DFT results

r2SCAN+rVV10 predicts that hafnium-doped, cation-deficient AlN, hexagonal BN-like polymorph with planarity enforced, 6.25% dopant and 2.08% compensating vacancies on cation sites (εxx = εyy = +2% referred to the wurtzite phase's (0001) plane, one SQS realization, Al44Hf3N48) has a mean Bader charge on Al atoms of 2.52 e, a mean Bader charge on Hf atoms of 2.34 e and a mean Bader charge on N atoms of -2.46 e.

r2SCAN+rVV10 predicts that hafnium-doped, cation-deficient Al0.75Sc0.25N, hexagonal BN-like polymorph with planarity enforced, 6.25% dopant and 2.08% compensating vacancies on cation sites (εxx = εyy = 0% referred to the wurtzite phase's (0001) plane, one SQS realization, Al32Sc12Hf3N48) has a mean Bader charge on Al atoms of 2.52 e, a mean Bader charge on Sc atoms of 1.86 e, a mean Bader charge on Hf atoms of 2.33 e and a mean Bader charge on N atoms of -2.29 e.

r2SCAN+rVV10 gives Li/P co-doped zinc-blende AlN (16.7% Li and 16.7% P, as fractions of cation sites) (stress-free, Al32Li8P8N48 SQS supercell, one configuration) a mean Bader charge on Al atoms of 2.49 e, a mean Bader charge on P atoms of 3.45 e, a mean Bader charge on Li atoms of 0.87 e and a mean Bader charge on N atoms of -2.38 e.

r2SCAN+rVV10 predicts that AlN:Mg,Zr (8.33 and 8.33 cat%, respectively), layered hexagonal structure with the layers fixed flat (εxx = εyy = +2% referred to the wurtzite phase's (0001) plane, one SQS realization, Al40Mg4Zr4N48) has a mean Bader charge on Al atoms of 2.52 e, a mean Bader charge on Mg atoms of 1.70 e, a mean Bader charge on Zr atoms of 2.30 e and a mean Bader charge on N atoms of -2.44 e.

r2SCAN+rVV10 predicts that Al0.75Sc0.25N:Mg,Ti (8.33 and 8.33 cat%, respectively), layered hexagonal structure with the layers fixed flat (stress-free, Al28Sc12Ti4Mg4N48 SQS supercell, one configuration) has a mean Bader charge on Al atoms of 2.51 e, a mean Bader charge on Ti atoms of 2.06 e, a mean Bader charge on Sc atoms of 1.88 e, a mean Bader charge on Mg atoms of 1.70 e and a mean Bader charge on N atoms of -2.25 e.

r2SCAN+rVV10 gives AlN:Be,Ti (8.33 and 8.33 cat%, respectively), layered hexagonal structure with the layers fixed flat (stress-free, Al40Be4Ti4N48 SQS supercell, one configuration) a mean Bader charge on Al atoms of 2.53 e, a mean Bader charge on Be atoms of 1.75 e, a mean Bader charge on Ti atoms of 2.06 e and a mean Bader charge on N atoms of -2.42 e.